| compound | space group | case | theory | result |
|---|---|---|---|---|
| HfZn4Lu2O4S5 | C222 | (100) surface | DFT (r2SCAN) | surface formation energy 0.8 J/m2 |
| LuCaSi2 | Pmmn | (001) surface | DFT (r2SCAN) | electron work function 2.0 eV |
| CdRb2O2 | C2/c | - | G0W0 with spin-orbit coupling | calculated VBM–CBM gap 3.2 eV |
| NbScN2 | P6_3/mmc | - | DFT (r2SCAN) | average volume per atom 11 Å³ per atom |
| Ta2CaN2 | R-3m | dilute Cu impurity | DFT (r2SCAN) | ΔH_sol(Cu) 2.73 eV; ΔH_sol(Cu) at saturation 2.77 eV; misfit volume of Cu -0.7 Å^3; ΔH_sol(saturation) − ΔH_sol(elemental reference) 0.05 eV |
| ordered MgBe3Te1.5Se2.5 | Pm | - | r2SCAN+rVV10 | magnetic moment 0.0 μB/atom |
| CoNi7 | Fm-3m | - | DFT (r2SCAN) | average volume per atom 11 Å³ per atom |
| Ru2TaO6 | Cmmm | - | DFT (r2SCAN) | density ρ 8.03 g/cm^3; energy above the lowest-energy combination of other phases 59 meV per atom; atomisation energy per atom 6.02 eV atom⁻¹; electronic density of states at the Fermi level N(EF) 0.32 per eV per atom |